Computed values

compound  system  theory  remark  defect-induced band shift relative to the Fermi level in cation plane 1 [eV]  defect-induced band shift relative to the Fermi level in cation plane 2 [eV]  defect-induced band shift relative to the Fermi level in cation plane 3 [eV]  defect-induced band shift relative to the Fermi level in cation plane 4 [eV]  defect-induced band shift relative to the Fermi level in cation plane 5 [eV]  defect-induced band shift relative to the Fermi level in cation plane 6 [eV]
a shorted capacitor of wurtzite Al0.67Sc0.33N (0001) between Si-ended CoSi2(111) electrodes  8 cation planes thick, ordered alloy with zigzag chains of the rarer cation, fluorite-type CoSi2 strained to fit the film, abrupt single-domain model, polarized from bottom to top, with one N vacancy in the outermost layer at the bottom interface, one per 83 Å², neutral cell, planes counted from the interface that the polarization points away from  r²SCAN+rVV10  not checked against measurements; an electrode reconstructed  -0.01  0.11  0.09  0.07  0.06  0.06
(001)-oriented polar orthorhombic Hf0.5Zr0.5O2 (space group Pca2_1) between short-circuited (110)-oriented molybdenum electrodes  8 cation planes thick, ordered alloy, bcc Mo strained to fit the film, abrupt single-domain model, polarization counted from cubic fluorite, polarized from bottom to top, with one added H atom in the bottom electrode, one per 79 Å², neutral cell, planes counted from the interface that the polarization points away from  r²SCAN+rVV10  not checked against measurements  0.00  0.02  0.02  0.02  0.02  0.02
a shorted capacitor of polar (Pca21) Hf0.5Zr0.5O2 (001) between Zr-ended ZrB2(0001) electrodes  8 cation planes thick, ordered alloy, AlB2-type ZrB2 strained to fit the film, abrupt single-domain model, polarization counted from cubic fluorite, polarized from bottom to top, with one O moved from the film's outermost layer into the electrode at the top interface, one per 79 Å², neutral cell, planes counted from the interface that the polarization points away from  r²SCAN+rVV10  not checked against measurements; the moved atom left the layer that it was put in; the film became distorted at an interface  0.02  0.04  0.05  0.06  0.07  0.06
wurtzite Al0.67Sc0.33N(0001) thin-film capacitor with its top and bottom Pt(111) electrodes shorted together  8 cation planes thick, ordered alloy with zigzag chains of the rarer cation, fcc Pt strained to fit the film, abrupt single-domain model, polarized from bottom to top, with one added N atom in the layer of cation plane 7 from the bottom, one per 55 Å², neutral cell, planes counted from the interface that the polarization points away from  r²SCAN+rVV10  not checked against measurements  0.02  0.04  0.05  0.06  0.14  0.13